With MACE-MPA-0 (machine-learned potential), we obtain for SnZrGe2O8 (C222, #21) a shear sound speed (polycrystalline) of 3.244 km s⁻¹ and an elastic-constant Debye temperature T_D of 463.3 K. With EAM (force field), we obtain for AgAu (P4/mmm) a shear sound speed (polycrystalline) of 1.511 km s⁻¹ and an elastic-constant Debye temperature T_D of 198.6 K. With DFT-PBEsol, we obtain for GaAlSc2O6 (R3, #146) a shear sound speed (polycrystalline) of 4.360 km s⁻¹ and an elastic-constant Debye temperature T_D of 668.5 K. Calculations on CsSnICl2 (P4/mmm) with optB88-vdW yield a shear sound speed (polycrystalline) of 1.555 km s⁻¹ and an elastic-constant Debye temperature T_D of 151.3 K. With DFT-PBE, we obtain for Fe3PtPd2 (P4/mmm) a shear sound speed (polycrystalline) of 2.681 km s⁻¹ and an elastic-constant Debye temperature T_D of 370.9 K. With PET-MAD-S 1.6 (machine-learned potential), we obtain for NbMoSi3C5 (Cm) a shear sound speed (polycrystalline) of 4.137 km s⁻¹ and an elastic-constant Debye temperature T_D of 608.7 K. Calculations on Ti2NiMn3O8 (R-3m, #166) with rigid-ion Morse (force field) (remark: not the ground state) yield a shear sound speed (polycrystalline) of 3.825 km s⁻¹ and an elastic-constant Debye temperature T_D of 563.8 K. With MACE-MPA-0 (machine-learned potential), we obtain for Ga4As2BrCl (Pm) (remark: doubtful: it relaxed to a cell whose proportions differ from the given one's by over 8%) a shear sound speed (polycrystalline) of 1.617 km s⁻¹ and an elastic-constant Debye temperature T_D of 172.7 K. Calculations on Ta2LiNaO6 (R3, #146) with MACE-MPA-0 (machine-learned potential) yield a shear sound speed (polycrystalline) of 3.197 km s⁻¹ and an elastic-constant Debye temperature T_D of 463.8 K. Calculations on CdZnSnGeO6 (R3) with DFT-PBE yield a shear sound speed (polycrystalline) of 2.357 km s⁻¹ and an elastic-constant Debye temperature T_D of 335.3 K. Calculations on MoNb3Ta2 (P-3m1, #164) with PET-OMat-S (machine-learned potential) yield a shear sound speed (polycrystalline) of 1.454 km s⁻¹ and an elastic-constant Debye temperature T_D of 188.6 K. With MACE-MPA-0 (machine-learned potential), we obtain for NbTaY2O8 (P1, #1) a shear sound speed (polycrystalline) of 3.309 km s⁻¹ and an elastic-constant Debye temperature T_D of 474.9 K. Calculations on InAlSc6N8 (Cm, #8) with PET-MAD-S 1.6 (machine-learned potential) yield a shear sound speed (polycrystalline) of 5.564 km s⁻¹ and an elastic-constant Debye temperature T_D of 820.0 K. With PET-OMat-S+D3(BJ) (machine-learned potential), we obtain for Hg4TeSe3 (P-43m, #215) a shear sound speed (polycrystalline) of 1.317 km s⁻¹ and an elastic-constant Debye temperature T_D of 140.6 K. With SevenNet-l3i5 (machine-learned potential), we obtain for ZrHfK4F12 (C2, #5) a shear sound speed (polycrystalline) of 2.073 km s⁻¹ and an elastic-constant Debye temperature T_D of 279.3 K. With SevenNet-0 (machine-learned potential), we obtain for Ag2Li2SO (Immm, #71) a shear sound speed (polycrystalline) of 1.706 km s⁻¹ and an elastic-constant Debye temperature T_D of 218.5 K. Calculations on Mg2CdCuZn4O8 (Pm) with SevenNet-0 (machine-learned potential) yield a shear sound speed (polycrystalline) of 2.541 km s⁻¹ and an elastic-constant Debye temperature T_D of 365.1 K. Calculations on AlGa5P3As3 (Pm, #6) with DFT-PBEsol yield a shear sound speed (polycrystalline) of 3.233 km s⁻¹ and an elastic-constant Debye temperature T_D of 384.9 K. With SevenNet-l3i5 (machine-learned potential), we obtain for GeSnSiN4 (I212121, #24) a shear sound speed (polycrystalline) of 3.804 km s⁻¹ and an elastic-constant Debye temperature T_D of 550.1 K. With DFT-PBE, we obtain for BaCaPb2Ti4O12 (Amm2) a shear sound speed (polycrystalline) of 2.667 km s⁻¹ and an elastic-constant Debye temperature T_D of 367.1 K. Calculations on VTaMgO6 (Amm2, #38) with DFT-r2SCAN yield a shear sound speed (polycrystalline) of 2.268 km s⁻¹ and an elastic-constant Debye temperature T_D of 304.0 K. With PET-OMAD-S+D3(BJ) (machine-learned potential), we obtain for Cd2HgZn3Se3Te3 (P31m) a shear sound speed (polycrystalline) of 1.522 km s⁻¹ and an elastic-constant Debye temperature T_D of 170.0 K. Calculations on Ga5N4As (Cm, #8) with PET-MAD-S 1.6 (machine-learned potential) yield a shear sound speed (polycrystalline) of 3.755 km s⁻¹ and an elastic-constant Debye temperature T_D of 527.0 K. Calculations on Cd3Zn3Mg2O8 (Pm, #6) with MACE-MPA-0+D3(BJ) (machine-learned potential) yield a shear sound speed (polycrystalline) of 2.306 km s⁻¹ and an elastic-constant Debye temperature T_D of 324.6 K. With MACE-MPA-0+D3(BJ) (machine-learned potential), we obtain for NaLiN2O6 (R-3) a shear sound speed (polycrystalline) of 2.999 km s⁻¹ and an elastic-constant Debye temperature T_D of 444.5 K. Calculations on SnMg2GeO6 (R3, #146) with MACE-MPA-0 (machine-learned potential) yield a shear sound speed (polycrystalline) of 4.060 km s⁻¹ and an elastic-constant Debye temperature T_D of 608.4 K. With DFT-PBEsol, we obtain for Al2AsSb (Pmm2, #25) a shear sound speed (polycrystalline) of 2.881 km s⁻¹ and an elastic-constant Debye temperature T_D of 322.4 K. Calculations on InSc3YN5 (Imm2, #44) with DFT-PBEsol yield a shear sound speed (polycrystalline) of 4.817 km s⁻¹ and an elastic-constant Debye temperature T_D of 691.4 K. Calculations on Ru3AlSc4 (Im-3m, #229) with PET-OMat-S (machine-learned potential) yield a shear sound speed (polycrystalline) of 3.061 km s⁻¹ and an elastic-constant Debye temperature T_D of 394.7 K. With DFT-PBEsol, we obtain for MgCaSe2 (P4/mmm, #123) a shear sound speed (polycrystalline) of 3.046 km s⁻¹ and an elastic-constant Debye temperature T_D of 353.2 K. With PET-MAD-S 1.6 (machine-learned potential), we obtain for Al2Ga2SbAs3 (R3m, #160) a shear sound speed (polycrystalline) of 2.839 km s⁻¹ and an elastic-constant Debye temperature T_D of 323.5 K. Calculations on Al2Li2Si3GeO12 (P1, #1) with SevenNet-0 (machine-learned potential) yield a shear sound speed (polycrystalline) of 4.404 km s⁻¹ and an elastic-constant Debye temperature T_D of 670.8 K.